DFT results

* wz-Al0.67Sc0.33N:Mg,Si with 8.33% Mg and 8.33% Si as percentages of all cation sites, stress-free, one quasi-random Al24Sc16Si4Mg4N48 cell: DFT (LDA) √(C_33^D/ρ) 8.27 km/s
* wurtzite Al0.75Sc0.25N with Y on 8.33% of the cation sites, stress-free, one quasi-random Al32Sc12Y4N48 cell: DFT-r2SCAN √(C_33^D/ρ) 8.71 km/s
* wz-AlN:Zn,Zr with 8.33% Zn and 8.33% Zr as percentages of all cation sites, (0001) film at -2% biaxial strain, one quasi-random Al40Zn4Zr4N48 cell: DFT-PBEsol (remark: not checked against measurements) √(C_33^D/ρ) 9.76 km/s
* wurtzite AlN with Ga on 16.7% of the cation sites, stress-free, one quasi-random Al40Ga8N48 cell: DFT (LDA) √(C_33^D/ρ) 10.29 km/s
* wurtzite-structure Al0.75Sc0.25N with 6.25% cation-site occupancy by germanium and 2.08% charge-compensating metal-site vacancies, stress-free, one quasi-random Al32Sc12Ge3N48 cell: DFT-HSE06 √(C_33^D/ρ) 9.01 km/s
* wurtzite-type GaN with scandium substituted on 25% of the cation sites, (0001) film at -2% biaxial strain, one quasi-random Ga36Sc12N48 cell: DFT (LDA) (remark: not checked against measurements) √(C_33^D/ρ) 7.63 km/s
* wz-AlN:Ca,Si with 16.7% Ca and 16.7% Si as percentages of all cation sites, stress-free, one quasi-random Al32Ca8Si8N48 cell: DFT-r2SCAN √(C_33^D/ρ) 9.60 km/s
* wurtzite GaN doped with 50% Sc on the cation sites, with the dopants aligned in continuous columns along the c axis, stress-free, Ga24Sc24N48 cell: DFT-HSE06 (remark: not checked against measurements) √(C_33^D/ρ) 6.95 km/s
* wurtzite-type GaN with gadolinium substituted on 33.3% of the cation sites, stress-free, one quasi-random Ga32Gd16N48 cell: DFT (LDA) (remark: not checked against measurements) √(C_33^D/ρ) 5.84 km/s
* wz-AlN:Ca,Hf with 8.33% Ca and 8.33% Hf as percentages of all cation sites, (0001) film at 0% biaxial strain, one quasi-random Al40Ca4Hf4N48 cell: DFT (LDA) (remark: not checked against measurements) √(C_33^D/ρ) 8.68 km/s
* wurtzite ZnO with Sn on 4.17% of the cation sites and compensating vacancies on 4.17% of the cation sites, stress-free, one quasi-random Zn44Sn2O48 cell: DFT-r2SCAN (remark: not checked against measurements) √(C_33^D/ρ) 5.86 km/s
* wz-AlN:Li,Hf with 2.08% Li and 4.17% Hf as percentages of all cation sites, stress-free, one quasi-random Al45Hf2LiN48 cell: DFT (LDA) √(C_33^D/ρ) 9.85 km/s
* wz-AlN:Zn,Ti with 8.33% Zn and 8.33% Ti as percentages of all cation sites, (0001) film at -1% biaxial strain, one quasi-random Al40Zn4Ti4N48 cell: DFT-PBEsol (remark: not checked against measurements) √(C_33^D/ρ) 9.93 km/s
* wurtzite-type GaN with lanthanum substituted on 8.33% of the cation sites, (0001) film at 0% biaxial strain, one quasi-random Ga44La4N48 cell: DFT (LDA) (remark: not checked against measurements) √(C_33^D/ρ) 7.40 km/s
* wurtzite-type Al0.67Sc0.33N with gallium substituted on 8.33% of the cation sites, (0001) film at -2% biaxial strain, one quasi-random Al28Sc16Ga4N48 cell: DFT-PBEsol (remark: not checked against measurements) √(C_33^D/ρ) 8.65 km/s
* wz-Al0.67Sc0.33N:Zn,Hf with 2.08% Zn and 2.08% Hf as percentages of all cation sites, stress-free, one quasi-random Al30Sc16HfZnN48 cell: r2SCAN+rVV10 √(C_33^D/ρ) 8.43 km/s
* wz-Al0.75Sc0.25N:Zn,Hf with 8.33% Zn and 8.33% Hf as percentages of all cation sites, stress-free, one quasi-random Al28Sc12Hf4Zn4N48 cell: DFT (LDA) √(C_33^D/ρ) 7.51 km/s
* wurtzite AlN with In on 33.3% of the cation sites, (0001) film at +1% biaxial strain, one quasi-random Al32In16N48 cell: r2SCAN+rVV10 (remark: not checked against measurements) √(C_33^D/ρ) 8.30 km/s
* wz-GaN:Mg,Si with 16.7% Mg and 16.7% Si as percentages of all cation sites, (0001) film at 0% biaxial strain, one quasi-random Ga32Mg8Si8N48 cell: r2SCAN+rVV10 (remark: not checked against measurements) √(C_33^D/ρ) 8.45 km/s
* wz-GaN:Zn,Ge with 16.7% Zn and 16.7% Ge as percentages of all cation sites, stress-free, one quasi-random Ga32Zn8Ge8N48 cell: DFT-HSE06 (remark: not checked against measurements) √(C_33^D/ρ) 7.93 km/s
* wurtzite-type Al0.67Sc0.33N with gadolinium substituted on 4.17% of the cation sites, stress-free, one quasi-random Al30Sc16Gd2N48 cell: DFT-HSE06 √(C_33^D/ρ) 8.29 km/s
* wurtzite AlN doped with 25% Sc on the cation sites, with the dopants aligned in continuous columns along the c axis, stress-free, Al36Sc12N48 cell: DFT-PBEsol √(C_33^D/ρ) 9.20 km/s
* wurtzite-type ZnO with calcium substituted on 8.33% of the cation sites, (0001) film at -1% biaxial strain, one quasi-random Zn44Ca4O48 cell: DFT (LDA) (remark: not checked against measurements) √(C_33^D/ρ) 6.53 km/s
* wz-GaN:Li,Ti with 4.17% Li and 8.33% Ti as percentages of all cation sites, stress-free, one quasi-random Ga42Ti4Li2N48 cell: DFT (LDA) (remark: not checked against measurements) √(C_33^D/ρ) 7.84 km/s
* wurtzite AlN with Lu on 16.7% of the cation sites, (0001) film at -1% biaxial strain, one quasi-random Al40Lu8N48 cell: DFT-PBEsol (remark: not checked against measurements) √(C_33^D/ρ) 8.07 km/s
* wurtzite-type GaN with yttrium substituted on 16.7% of the cation sites, (0001) film at +1% biaxial strain, one quasi-random Ga40Y8N48 cell: DFT (LDA) (remark: not checked against measurements) √(C_33^D/ρ) 6.98 km/s
* wurtzite AlN carrying Hf on the cation sublattice at 8.33% site occupancy and C on the anion sublattice at 8.33% site occupancy, stress-free, one quasi-random Al44Hf4C4N44 cell: r2SCAN+rVV10 √(C_33^D/ρ) 9.62 km/s
* wurtzite GaN with Be on 6.25% of the cation sites and compensating vacancies on 2.08% of the N sites, stress-free, one quasi-random Ga45Be3N47 cell: DFT-PBEsol (remark: not checked against measurements) √(C_33^D/ρ) 7.91 km/s
* AlN (wurtzite), O content 6.25% of anion sites, compensating cation vacancies 2.08% of cation sites, (0001) film at -2% biaxial strain, Al47N45O3 cell: DFT-r2SCAN (remark: not checked against measurements) √(C_33^D/ρ) 11.44 km/s
* wz-AlN:Be,Si with 16.7% Be and 16.7% Si as percentages of all cation sites, stress-free, one quasi-random Al32Be8Si8N48 cell: DFT-r2SCAN √(C_33^D/ρ) 11.17 km/s
* vacancy-compensated Ca-doped wurtzite GaN (Ca on 6.25% of cation sites, vacancies on 2.08% of N sites), stress-free, one quasi-random Ga45Ca3N47 cell: DFT (LDA) (remark: not checked against measurements) √(C_33^D/ρ) 7.64 km/s
* wurtzite-type Al0.67Sc0.33N with boron substituted on 8.33% of the cation sites, (0001) film at -3% biaxial strain, one quasi-random Al28Sc16B4N48 cell: DFT (LDA) (remark: not checked against measurements) √(C_33^D/ρ) 8.35 km/s